Calculations on the oxygen-sulfur complex with each atom occupying its own iridium vacancy in an off-centre position in iridium (Fm-3m) (108-site supercell, 2.92 Å apart, on lattice sites 2.72 Å apart, sharing no host neighbours, O beside 3 Ir, S beside 4 Ir) with r2SCAN meta-GGA yield a shortest sulfur-iridium distance of 2.30 Å and a distance of the sulfur atom from its nominal lattice position of 0.63 Å.